compound & method & remark & result \\
\hline
Ag diffusion along the Σ17 (410)[001] symmetric tilt grain boundary in fcc Cu & RPBE & the same calculation in r2SCAN missed its lab check; may depend on the cell's width & E$_a$ along [001], with any defect formation energy included 1.22 eV; activation energy difference relative to bulk diffusion, along the easiest direction -0.34 eV; minimum Q$_{gb}$ plus segregation energy, relative to lattice diffusion -1.07 eV \\
Cu diffusion along the Σ7 (21-30)[0001] symmetric tilt grain boundary in hcp Ru & r2SCAN & this method missed its lab check & E$_a$ along [0001], with any defect formation energy included 2.21 eV; E$_a$ along [4$\bar{5}$10], with any defect formation energy included 3.27 eV \\
Mn diffusion along the Σ5(310)[001] STGB in fcc Ir & PBEsol & the same calculation in r2SCAN missed its lab check & E$_a$ along [1$\bar{3}$0], with any defect formation energy included 2.23 eV \\